First-principles data

At the r²SCAN+rVV10 level, one H2O molecule on free-standing monolayer 1H-MoS2 with one S vacancy in the upper face (in its physisorption well on the upper side) shows a height of its centre of mass above the sheet's mid-plane of 3.60 Å, a lateral distance of its centre of mass from the defect's centre of 0.11 Å, an angle between the line from the molecule's O to the mean of its H and the normal that points away from the sheet of 120 degrees, a Bader charge of the molecule of -0.04 e, a shortest distance from the molecule's H to the sheet's Mo of 3.19 Å and a longest O-H bond length in the molecule of 0.969 Å. At the harmonic transition-state theory on RPBE//rev-vdW-DF2 level, the splitting of surface-bound TiI3 into surface-bound TiI2 and one iodine adatom on the silicon/titanium-terminated (131) face of C54 TiSi2 (a-axis shortest, c-axis longest) shows a log10 of the forward rate constant in s⁻¹ (200 °C) of 11.5, a log10 of the forward rate constant in s⁻¹ (300 °C) of 11.7, a log10 of the forward rate constant in s⁻¹ (400 °C) of 11.8 and a log10 of the backward rate constant in s⁻¹ (300 °C, per site at unit coverages) of 7.3. According to scalar-relativistic r²SCAN, an isolated pair of neutral K and Pt atoms (lowest electronic state found, classical scattering by the repulsive part of the potential, by centre-of-mass energy) (remark: not checked against measurements) has a momentum-transfer cross section (at 100 eV) of 4.22 Å², a momentum-transfer cross section (at 300 eV) of 2.69 Å², a momentum-transfer cross section (at 1000 eV) of 1.50 Å² and a momentum-transfer cross section (at 3000 eV) of 0.782 Å². According to r²SCAN with HSE06 band edges, Ni_i in 4H-carborundum (remark: a lower state may be missing; a further charge may be stable) has a lowest stable charge of 0.00 e. According to CCSD(T)//ωB97X-D3(BJ), the gas-phase dissociation Ta(NH2)2 → Ta(NH2) + NH2 (remark: not checked against measurements) has a bond dissociation energy at 0 K of 4.37 eV. According to rev-vdW-DF2, the reaction cyclo[C(CH2CH3)(SiI)CHCHCHCH]* → cyclo[C(CH2CH3)(Si)CHCHCHCH]* + I* on Ru/Si-terminated CsCl-type RuSi(110) (remark: not checked against measurements) has a reaction energy (each species adsorbed separately) of -0.13 eV. According to vdW-DF2, BCl3 on the bare ruthenium (0001) surface (coverage 0.99 per nm², reacted: split into BCl2 (on Ru) and Cl (on Ru), 1 B-Cl bond opened) (remark: the same calculation in r2SCAN+rVV10 missed its lab check; other products may be lower) has a reactive adsorption energy from the gas (negative if exothermic) of -1.43 eV. At the PBEsol + non-self-consistent spin-orbit coupling on rescaled r²SCAN geometries level, a free-standing 0.58 nm diameter [010] nanowire of IrSi (Pnma) (6 atoms per repeat, as Ir3Si3, 300 K, current along the wire) (remark: not checked against measurements; its moments gain little, and may vanish with more k-points; run without spin, though it may be magnetic) shows a ballistic conductance of 2.61 G₀, a ballistic conductance per cross-sectional area of 0.780 ×10¹⁵ S/m², a ratio to the bulk's ballistic conductance per area of 1.15 and a ratio to the bulk's conductivity (at the same constant relaxation time) of 0.678. According to rev-vdW-DF2//r²SCAN+rVV10, the etch step (*O)3Si(OH) + HF(g) → (*O)2SiF(OH) + *OH (HF breaking the Si-O back bond, with a neighbouring group of the surface as the proton's relay) on amorphous SiO2 surface with 1.4 free OH/nm² (Si site, reactant r(Si-O) = 1.62, 1.63, 1.65, 1.66 Å, rupture of the 1.63 Å bond, A_cell = 1.45 nm²) (remark: not checked against measurements; one patch of a glass that a learned potential made; one site of one small amorphous model; the surface is metastable, as it has a lower form) has an adsorption energy before reaction (negative if bound) of -0.38 eV. According to ωB97M-V//ωB97X-D3(BJ), gaseous GeCl(NH2) (name: amidochlorogermanium) has a ground-state spin multiplicity of 1. At the PBE0-D3(BJ) level, the gas-phase reaction SiH3F → SiH2 + HF shows a reaction enthalpy at 298 K of 351.1 kJ/mol and a reaction entropy at 298 K and 1 bar of 143 J/(mol K). According to binary-encounter-Bethe (BEB) theory on Hartree-Fock orbitals with an ωB97M-V threshold, gaseous CaO (name: calcium monoxide) (remark: not checked against measurements) has a peak total electron-impact ionization cross section of 8.30 Å² and an electron energy at the peak of the ionization cross section of 54 eV. According to r²SCAN+rVV10, an unsupported 5-cation-layer ZrO2 (101) slab cleaved from the tetragonal P42/nmc phase (Miller indices referred to a 3.6 × 3.6 × 5.2 Å cell, 6 H2O adsorbed per 45 Å² surface cell on each side) (remark: not checked against measurements) has a change from the bulk in the spacing between cation layers 1 and 2 (counted from the surface, mean of both faces) of 1.0 % and a change from the bulk in the spacing between cation layers 2 and 3 (counted from the surface, mean of both faces) of 0.5 %. According to optB88-vdW//rev-vdW-DF2, cyclo[CH(SiCl3)CHCHCHCH]/CoSi2(111) adsorption system (Si-terminated surface) (remark: the same calculation in rev-vdW-DF2 missed its lab check on binding energies) has a harmonic free energy of adsorption at 10 Pa (200 °C) of 0.53 eV, a harmonic free energy of adsorption at 10 Pa (300 °C) of 0.81 eV and a harmonic free energy of adsorption at 10 Pa (400 °C) of 1.09 eV. At the TASK on r²SCAN geometries level, 3C-SiC (space group F-43m) doped with 3.0×10²¹ cm⁻³ N occupying 6.25% of the C sites (neutral dopants on a regular lattice, r2SCAN cell of the dopant-free crystal, SOC off) (remark: not checked against measurements) shows a shift of the valence band edge on doping (aligned at the host's cores) of -0.157 eV, a spectral weight kept by the valence band edge of 95 %, a share of the valence band edge on N of 2.1 %, a shift of the conduction band edge on doping (aligned at the host's cores) of -0.166 eV, a spectral weight kept by the conduction band edge of 99 % and a share of the conduction band edge on N of 2.2 %. At the HSE06 on r²SCAN+rVV10 geometries level, antipolar Pbca-HfO2 with 12.5% of the host cations replaced by aluminum and 12.5% by niobium (0 GPa, Hf24Al4Nb4O64 quasirandom supercell, single configuration) (remark: not checked against measurements) shows an energy relative to the polar Pca21 phase of 39.4 meV per formula unit. According to B2GP-PLYP-D3(BJ)//ωB97X-D3(BJ), the Cr(O)H2 + O⁺ + 2e⁻ channel in the electron ionization of gas-phase CrO2H2 (remark: not checked against measurements; the double hybrid and the other functionals disagree; spin-contaminated) has a thermochemical threshold energy at 0 K of 19.82 eV. At the r²SCAN+rVV10//rev-vdW-DF2 level, the loss of one H atom from adsorbed CH2C(CH2)O to the Ir(111) surface, leaving CH2C(CH)O* and H* (remark: not checked against measurements) shows a reaction energy (each species adsorbed separately) of 0.67 eV. According to PBE0-D3(BJ)//ωB97X-D3(BJ), the gas-phase dissociation SnCpCl3 → SnCpCl2 + Cl (remark: not checked against measurements) has a bond dissociation energy at 0 K of 3.53 eV. At the transition-state theory on optB88-vdW//r²SCAN+rVV10 level, tricarbonyl(trimethylenemethane)ruthenium adsorbed on a full inhibitor layer of butanethiol (bound by BuSH + OH* → C4H9S* + H2O; 3.1 per nm²), less one molecule per cell, on a-Ta2O5 with a surface OH coverage of 4.7 per nm² (lateral cell area: 1.27 nm²) (remark: not checked against measurements; one patch of a glass that a learned potential made; the slab has a lower form; with estimated vibrations) shows a Arrhenius activation energy of molecular desorption (250 °C) of 1.14 eV, a log10 of the rate constant of molecular desorption in s⁻¹ (150 °C) of 4.0, a log10 of the rate constant of molecular desorption in s⁻¹ (250 °C) of 6.6 and a log10 of the rate constant of molecular desorption in s⁻¹ (350 °C) of 8.3. According to harmonic transition-state theory on optB88-vdW//rev-vdW-DF2, the loss of one F atom from adsorbed CF2C(O)CHC(CF2)O to the Cu(111) surface, leaving CF2C(O)CHC(CF)O* and F* (remark: the same calculation in rev-vdW-DF2 missed its lab check on barriers) has a log10 of the forward rate constant in s⁻¹ (200 °C) of 3.9, a log10 of the forward rate constant in s⁻¹ (300 °C) of 5.6, a log10 of the forward rate constant in s⁻¹ (400 °C) of 6.8 and a log10 of the backward rate constant in s⁻¹ (300 °C, per site at unit coverages) of 7.4. At the ωB97M-V//ωB97X-D3(BJ) level, the gas-phase dissociative ionization e⁻ + MoCp(CO)2 → Mo(CO)2⁺ + Cp + 2 e⁻ (remark: not checked against measurements) shows a thermochemical threshold energy at 0 K of 11.10 eV. According to HSE06 on r²SCAN geometries, an In atom (neighbours O at 2.09, 2.14, 2.16, 2.17 and 2.26 Å; nearest metal Zn at 3.03 Å; 5.8 Å from the defect) at an O vacancy holding one H (charge 0; as H on metal; the missing O was bonded to 2 Ga and 1 Zn; nearest metals Ga at 1.7 Å, Zn at 2.0 Å, Ga at 2.8 Å, Ga at 3.3 Å and Ga at 3.3 Å) in amorphous multicomponent oxide with In, Ga and Zn cations in a mole ratio of 1:3:2 (remark: a learned potential made the glass; it may ionize in a larger cell; this form is never the stable one in HSE06) has a net s spin on the atom (in its PAW sphere) of 0.002 electrons, a net p spin on the atom (in its PAW sphere) of -0.001 electrons and a net d spin on the atom (in its PAW sphere) of 0.000 electrons. At the r²SCAN level, a Ga atom (bonded to 5 O; to 6 O without the defect; 2.35 Å from the defect) at interstitial H (charge -1; as a hydroxyl; nearest metals Zn at 2.2 Å, Zn at 2.3 Å, Ga at 2.4 Å, In at 2.7 Å and In at 3.0 Å) in amorphous form of InGaZnO4 (remark: such values missed their lab check; a learned potential made the glass; it may ionize in a larger cell; metals trap two of the electrons, and in HSE06 such forms are almost never as stable as charge +1; includes a lasting rearrangement of the glass; the sign means little, as η is near 1) shows a quadrupole coupling C_Q of ⁷¹Ga of 15.1 MHz and a field-gradient asymmetry η of 0.94.